Simulation summary

[HSE06 on r2SCAN geometries] melt-quenched amorphous InGaZnO4 (quench rate 270 K/ps), H atom (neighbours Ga at 1.79 Å (which has 5 O), In at 1.97 Å (5 O); nearest O at 2.45 and 2.56 Å) at an O vacancy with one H 3.7 Å away (charge 0; as H on metal; the missing O was bonded to 2 In and 1 Ga; the metals nearest to the vacant site are In at 2.0 Å, Zn at 2.2 Å, Zn at 2.6 Å, Zn at 2.7 Å and Ga at 2.9 Å) (remark: not checked against measurements; a learned potential made the glass; it may ionize in a larger cell): isotropic hyperfine coupling a_iso(¹H) = 26.6 MHz, ¹H hyperfine coupling tensor principal component (smallest in magnitude) = 24.7 MHz, ¹H A-tensor principal value (middle by absolute value) = 25.8 MHz, ¹H hyperfine interaction along the principal axis of strongest coupling = 29.2 MHz